Compound; Space group; Case; Functional; Remark; Isotropic hyperfine parameter a(⁶⁹Ga) [MHz]; ⁶⁹Ga anisotropic hyperfine parameter b (A∥ = a + 2b) [MHz]
monoclinic Ga₂O₃; -; gallium-site beryllium, charge 0, spin 1/2, on the Ga site with 4 O at a mean 1.84 Å, about Cs symmetry, nucleus: Ga with 4 O at 1.83 to 1.88 Å, 4.38 Å from the atom with the most spin; PBEsol on HSE06 geometries; the isotropic part lacks core polarization; -3.78; 0.18
zinc-blende GaAs; F-43m; N on As's site next to Se on As's site, charge 0, spin 1/2, about Cs symmetry, nucleus: Ga with 1 N at 2.04 Å, 2 As at 2.50 Å and 1 Se at 2.70 Å, with the most spin; PBEsol on HSE06 geometries; "this charge is never the stable one; the cell is far too small for this state; the isotropic part lacks core polarization"; 812; 0.15